We ran PBEsol on Al₂Se₂Te monolayer, α-In₂Se₃ structure, selenium-aluminum-selenium-aluminum-tellurium from the bottom (the polar form is the one with its fourfold metal below, in a form with sixfold metals and the middle anion centred (AbCaB), on the polar form's lattice) (remark: not checked against measurements; the gap closes away from the polar form, so it's sensitive to the k-mesh) and found that its energy relative to the polar form is 264.99 meV per 5-atom cell.